DFT results

Compound & Space group & System & Functional & Theoretical smallest valence-to-conduction band gap at the same k-point [eV] & experiment \\
\hline
Pb2SeBr2 & #166 & uniaxial strain ∥ [1-100]: -2.4% & HLE17 & 2.276 & - \\
CuAu-ordered InGaP2 & P-4m2 & +2.4% biaxial strain in the (001) plane & GW (G0W0 from PBEsol) & 1.398 & unstrained Ga0.5In0.5P (alloy, F-43m): band gap 1.9 eV (298 K, direct, random alloy (disordered Ga/In)) \\
Ca4Ti3O10 & #139 & - & SCAN0 & 4.974 & - \\
Na2PtC6N6 & #162 & (0001) plane strained biaxially by +0.5% & r2SCANh & 6.897 & - \\
ordered In0.125Ga0.875Te0.375Se0.625 & #156 & (0001) plane strained biaxially by -1.5% & r2SCAN+D3(BJ) & 0.601 & - \\
C2I4O2Pt2 & #15 & (001) plane strained biaxially by -2.25% & r²SCAN & 1.880 & - \\
ordered Si0.5Ge0.5O2 & #164 & - & HSE & 5.517 & - \\
GaAs5 & #9 & - & optB88-vdW & 0.814 & - \\